Calculated properties

## aqueous cleavage of the Si-C bond of SiF₃-CH₂OH (a cluster model of a low-k film, as made or after a plasma) by acid hydrolysis with H₃O⁺, associative attack at 1 molar etchant, with 3 more water molecules included explicitly
PBE0-D3(BJ)/SMD//B3LYP-D4 results
remark: this method missed its lab check; probably too high, as the hydronium must stay beside the bond
ΔG_RC relative to isolated reactants (T = 25 °C): 28.7 kJ mol⁻¹
Gibbs free energy of the first transition state (Si-O bond formation and 2 H transfers) relative to the separated reactants at 25 °C: 59.1 kJ mol⁻¹
free energy ΔG of the reaction intermediate referenced to infinitely separated reactants (adduct, 25 °C): 40.5 kJ mol⁻¹
Gibbs energy of TS II relative to the separated reactants, Si–O bond formation, Si–C bond cleavage and H transfer, 25 °C: 161.4 kJ mol⁻¹
Gibbs free energy of the product complex relative to the separated reactants at 25 °C: -67.4 kJ mol⁻¹

## amorphous oxide with a metal composition of In:Ga:Zn = 2:3:1, O atom (neighbours Ga at 1.92 Å (which has 4 O), Ga at 1.99 Å (5 O), In at 2.29 Å (5 O), In at 2.49 Å (5 O); 2.53 Å from the defect) at an O vacancy (charge +2; the missing O was bonded to 2 In and 2 Ga; nearest metals Ga at 2.1 Å, In at 2.3 Å, Ga at 2.4 Å, In at 2.7 Å and Ga at 3.3 Å), broadened by 1 eV, energy scale aligned to the experimental peak of ZnO
LAK with a full core hole on r²SCAN geometries results
remark: not checked against measurements; a learned potential made the glass
O K-edge absorption cross section at the 1st of 2 peaks: 1.52 Mb
σ_abs at O K-edge peak 2 of 2: 0.69 Mb

## hexagonal NbB₂ (niobium diboride) (P6/mmm, hexagonal), Li_Nb
PBEsol on r²SCAN geometries results
remark: not checked against measurements
solution energy of Li relative to bulk Li and bulk Nb: 0.50 eV

## the gas-phase abstraction Al(CH3CH(CH3)O)(CH3)2 + H → Al(CH3CH(CH2)O)(CH3)2 + H2
transition-state theory with Eckart tunneling on PBE0-D3(BJ)//ωB97X-D3(BJ) results
log10(k_∞/cm³ molecule⁻¹ s⁻¹) at 100 °C: -14.9
log10(k_∞/cm³ molecule⁻¹ s⁻¹) at 200 °C: -14.2
log10(k_∞/cm³ molecule⁻¹ s⁻¹) at 300 °C: -13.7
log10(k_∞/cm³ molecule⁻¹ s⁻¹) at 400 °C: -13.3